Computed values

ZrZnP (P-62m, no. 189) by revTPSS → computed electronic band gap 0.0 eV
PbO, two-dimensional crystal by HSE06@PBE → computed electronic band gap 3.4 eV
Sb2Te3 (R-3m, no. 166) by PBEsol+D3 → computed electronic band gap 0.0 eV [expt.: band gap 0.3 eV (tetradymite, 298 K)]
NbCoPb (F-43m, no. 216), biaxially strained by +3% in the (110) plane by GW (G0W0 from PBE) → computed electronic band gap 0.8 eV
ordered PbZr0.5Ti0.5O3 (I4mm, no. 107), uniaxial [001] strain of +0.8% by GGA-PBE → computed electronic band gap 2.3 eV
CoNiCuAl3 (Pm, no. 6), biaxially strained by -2.25% in the (010) plane by GGA-PBE → computed electronic band gap 0.0 eV
ordered Mg0.2Zn0.8S (R3m, no. 160), biaxially strained by +3% in the (0001) plane by GGA-PBE → computed electronic band gap 2.0 eV
ScNi6AsP3 (P-6m2, no. 187) by SCAN → computed electronic band gap 0.0 eV
Co2PdFe (P21/m, no. 11) by DFT-LDA → computed electronic band gap 0.0 eV
ordered ZnGa0.5In1.5O4 (R-3m, no. 166), biaxially strained by -2.4% in the (0001) plane by HSE06@PBE → computed electronic band gap 3.1 eV
ordered PtGe0.25Si0.75 (Pm, no. 6), uniaxial [010] strain of +0.8% by GGA-PBE → computed electronic band gap 0.0 eV
TeSe5 (C2), C2 order with 17% unlike pairs by HSEsol → computed electronic band gap 0.8 eV
Pb2SiC (Pmm2, no. 25) by GGA-PBE → computed electronic band gap 0.0 eV
Mg2CdSn5O8 (Pm, no. 6), 6 GPa by r²SCAN → computed electronic band gap 0.0 eV
Cd2AsCl (R3m, no. 160) by HSE → computed electronic band gap 0.0 eV
SnCSi2O8 (C2), +1.5% biaxial strain in the (010) plane by GGA-PBE → computed electronic band gap 2.9 eV
WSeTe (Pnma, no. 62) by B3LYP → computed electronic band gap 1.9 eV
GaAl5As6 (Pmm2, no. 25) by HSE06@PBE → computed electronic band gap 2.1 eV
MgMn2O4 (I41/a, no. 88) by r²SCAN (remark: not the ground state; doubtful) → computed electronic band gap 0.8 eV
Cs2LiInCl6 (R-3m, no. 166) by GLLB-SC → computed electronic band gap 6.0 eV
SrSbNO2 (I4/mcm, no. 140) by PW91 → computed electronic band gap 0.0 eV
ordered TiS1.5Se0.5 (P3m1, no. 156), biaxially strained by +0.75% in the (0001) plane by DFT-LDA → computed electronic band gap 0.0 eV
Ca3PAs (Pmm2, no. 25) by DFT-LDA → computed electronic band gap 1.1 eV
NaFeSn2O6 (C2/c, no. 15), collinear AFM, moments changing sign from one (001) plane to the next by GGA-PBE → computed electronic band gap 1.2 eV